First-principles data

formula  symmetry  theory  result  observed
Sr2Pt3Ge5  Ibam  r2SCAN meta-GGA  width of hyperbolic range 0.00 eV; mean interband ε2 from 800 to 2500 nm 38  -
Ca2Cu3AgAs4  P-4m2  r2SCAN meta-GGA  formation energy -0.54 eV/atom  -
tetragonal ordered BaPt2In0.5Ga1.5  No. 115  r2SCAN meta-GGA  wavelength (dip in reflectance) 440 nm; reflectance (dip in reflectance) 38 %  -
monoclinic cesium hydrogen selenide  No. 11  r2SCAN+rVV10 shifted to the HSE06 gap  refractive index at long wavelengths 1.87; electronic permittivity 3.51; refractive index at 589 nm 1.93; birefringence at long wavelengths 0.105; birefringence at 589 nm 0.112; Abbe number 23  -
tetragonal Ba2Rh4InSn3  No. 115  r2SCAN meta-GGA  elastic constant (C11) 127 GPa; elastic constant (C12) 61.9 GPa; elastic constant (C13) 79.2 GPa; elastic constant (C33) 112 GPa; elastic constant (C44) 34.1 GPa; elastic constant (C66) 22.0 GPa  -
Ba2Ti2O5  Imma  r2SCAN+U  states at the Fermi level per eV per atom of its element (Ba 5d) 0.038; states at the Fermi level per eV per atom of its element (Ti 3d) 0.23; states at the Fermi level per eV per atom of its element (O 2p) 0.023  -
rhombohedral Pb2CeFeO6  No. 146  r2SCAN+U shifted to the HSE06 gap  refractive index at 589 nm (across c) 2.72; refractive index at 589 nm (along c) 2.43  -
Mg5Ga4Al  P4/mmm  r2SCAN meta-GGA  wavelength (dip in reflectance) 740 nm; reflectance (dip in reflectance) 70 %  -
tetragonal Zr3Co  No. 121  r2SCAN meta-GGA  magnetic moment 0.00 μB/atom  -
orthorhombic sodium hydrogen difluoride  No. 58  r2SCAN meta-GGA  energy above hull 0.0 meV/atom; cohesive energy 3.68 eV/atom; density 2.37 g/cm³  NaHF2 (R-3m): density = 2.14 g/cm³
monoclinic Ni3Cu2Al2  No. 12  r2SCAN meta-GGA  states at the Fermi level 0.49 per eV per atom  -
CaPaNi2P2  P-3m1  r2SCAN meta-GGA  band centre from the Fermi level (filled shells, P 3p) -3.73 eV  -
tetragonal Tl2HgSnTe4  No. 121  r2SCAN shifted to the HSE06 gap+SOC  refractive index at long wavelengths 3.80; electronic permittivity 14.5; refractive index at 589 nm 4.15; birefringence at long wavelengths 0.265; birefringence at 589 nm 0.829; onset of direct absorption at 1 per μm 0.88 eV  -
orthorhombic Mg3InBi  No. 63  r2SCAN+rVV10  absorption of a small sphere in water (400 to 700 nm) 11 μm²/μm³; absorption of a small sphere in water (700 to 1350 nm) 3.3 μm²/μm³  -
orthorhombic SrRu2GeN  No. 63  r2SCAN meta-GGA  mean interband ε2 from 800 to 2500 nm 28  -
CuMn2O5  Cc  r2SCAN+U  bulk over shear modulus 2.17; longitudinal sound speed 7.49 km/s; transverse sound speed 4.00 km/s; mean sound speed 4.47 km/s; Debye temperature 625 K; minimum lattice thermal conductivity 1.9 W/(m K)  -
tetragonal LiNpS2  No. 141  r2SCAN meta-GGA  mean Bader basin volume (Li) 4.2 Å³; mean Bader basin volume (Np) 20.6 Å³; mean Bader basin volume (S) 32.0 Å³  -
orthorhombic Fe3Pt3Cu2  No. 71  r2SCAN meta-GGA  states at the Fermi level per eV per atom of its element (Fe 3d) 0.50; states at the Fermi level per eV per atom of its element (Pt 5d) 0.27; states at the Fermi level per eV per atom of its element (Cu 3d) 0.12  -
orthorhombic Ca2AgGe3  No. 69  r2SCAN meta-GGA  mean interband ε2 from 800 to 2500 nm 15  -
Al2AsS4  P4/nnc  r2SCAN shifted to the HSE06 gap  onset of direct absorption at 1 per μm 3.06 eV; theoretical onset above band gap 0.06 eV; onset of direct absorption at 10 per μm 3.20 eV; direct absorption at 589 nm 0.00 per μm; efficiency of an ideal solar cell 0.5 μm thick by direct absorption 3.9 %  -
GdHICl  P-3m1  r2SCAN+rVV10  formation energy -1.73 eV/atom  -
rhombohedral ordered BaHf0.5Ti0.5S3  No. 166  r2SCAN shifted to the HSE06 gap  refractive index at long wavelengths 3.02; electronic permittivity 9.11; refractive index at 589 nm 3.33; birefringence at long wavelengths 0.112; birefringence at 589 nm 0.147; onset of direct absorption at 1 per μm 1.22 eV  -
Rh4ZnGe2  P4/mmm  r2SCAN meta-GGA  resistivity times mean free path along worst axis 12.2 ×10⁻¹⁶ Ω m²  -
trigonal AcRhRuO6  No. 149  r2SCAN meta-GGA  theoretical whole band gap of the insulating spin 0.85 eV  -